Computed values

compound	symmetry	case	theory	remark	result	expt.
LiAu2	P-3m1	neutral Li monovacancy, +1.2% biaxial strain in the (0001) plane (cubic {111}), 27-atom supercell	PBEsol	-	mean outward shift of the defect site's first shell of neighbours -0.043 Å; largest shift of a host atom 0.099 Å	-
Ag2O3(010) surface	Fdd2	12.8-Å-thick slab	PBEsol	-	surface energy 1.2 J/m²	-
TiSiC2	P3m1	neutral Ti monovacancy (site 2 of 4), 48-atom supercell	PBE	-	mean outward shift of the defect site's first shell of neighbours 0.187 Å; largest shift of a host atom 0.247 Å	-
BiCl	C2/m	neutral Bi monovacancy (3-fold site), 24-atom supercell	vdW-DF	-	calculated widest gap near the Fermi level 0.627 eV; calculated gap between filled and empty levels 0.000 eV	-
MgLu2S4	I4_1/amd	substitutional Au on the Mg site, on 1 of 4 sublattice sites	PBE	-	calculated widest gap near the Fermi level 1.167 eV; calculated gap between filled and empty levels 0.000 eV	-
Co2ZrSi2	I4/mmm	substitutional Ru on the Co site, on 1 of 10 sublattice sites	PBEsol	-	density of states within about 0.4 eV of the Fermi level 0.558 states/eV per atom	-
ordered Ge1.5Si1.5N4	R3	neutral N monovacancy (next to 3 Ge), 28-atom supercell	LDA	-	net spin moment of the cell 0.944 μB; largest spin moment on one atom 0.199 μB	-
In2AlSb3	P3m1	substitutional Cd on the In site (site 4 of 4), on 1 of 12 sublattice sites	PBEsol	-	lattice constant a 4.495 Å; lattice constant c 22.36 Å; mean distance from the doped site to its 4 nearest neighbours 2.755 Å; change in volume per atom -0.445 %	-
RhIrO4	Cmmm	neutral Ir-on-Rh antisite, 24-atom cell, from the pure elements	PBE	-	formation energy 0.2 eV	-
2H delafossite AuAlO2(11-20) surface	-	7.3-Å-thick slab	HSE06@PBE	-	ionization potential 5.3 eV	-
Al2Cu(001) surface	P2/m	19.6-Å-thick slab	MACE-MPA-0 (machine-learned potential)	-	surface energy 0.9 J/m²	-
WMoGeSi3(010) surface	Amm2	4.6-Å-thick slab	AM05	doubtful: it includes the strain energy of another functional's geometry	surface energy 2.4 J/m²	-
PdNiTe4	C2/m	(010) surface, 8.0 Å film	PBEsol	-	density of states within about 0.2 eV of the Fermi level 0.634 states/eV per atom	-
Hf2ZrSe3Te3	Cm	-	PBE+D3(BJ)	-	lattice constant a 14.46 Å; lattice constant b 3.765 Å; lattice constant c 9.143 Å; density 7.434 g/cm³; mean distance to the nearest neighbour 2.733 Å; β of the conventional cell 106.6 °	-
face-centered cubic Au	-	-	PBE	-	density of states within about 0.2 eV of the Fermi level 0.283 states/eV per atom; mean Fermi velocity 13.46 10⁵ m/s	-
ordered Mg0.8Zn0.2O(010) surface	Immm	4.2-Å-thick slab	r2SCAN	-	surface energy 1.0 J/m²	-
In2Ga3AlN6	P3m1	substitutional Pb on the In site (site 2 of 2), on 1 of 8 sublattice sites	PBE+D3(BJ)	doubtful	net spin moment of the cell 0.125 μB; largest spin moment on one atom 0.028 μB	-
Ta2O5	Pmmn	-	HSE06@PBE	-	calculated widest gap near the Fermi level 4.090 eV; calculated gap between filled and empty levels 4.090 eV	Ta2O5 (phase not stated): band gap = 4.2 eV (300 K)
Ti2NbCN2(001) surface	Immm	18.3-Å-thick slab	WC	doubtful: it includes the strain energy of another functional's geometry	surface energy 2.7 J/m²	-
NaTl-type LiAl	-	substitutional Cu on the Li site, on 1 of 16 sublattice sites	r2SCAN+D4	-	density of states within about 0.4 eV of the Fermi level 0.146 states/eV per atom	-
IrPtGeSi(100) surface	Pmn2_1	5.4-Å-thick slab	r2SCAN	-	surface energy 1.8 J/m²	-
TaWMoN3	Pmn21	neutral N vacancy (next to 2 Mo, 3 Ta and 1 W), 24-atom cell, from the pure elements	WC	doubtful: it includes the strain energy of another functional's geometry	formation energy 2.6 eV	-
MgCdZn2O4	Pm	neutral O monovacancy (site 4 of 4), 32-atom supercell	mBJ	-	calculated widest gap near the Fermi level 2.798 eV; calculated gap between filled and empty levels 2.798 eV	-
HgZnSSe(11-20) surface	R3m	16.3-Å-thick slab	Stillinger-Weber (force field)	-	surface energy 0.8 J/m²	-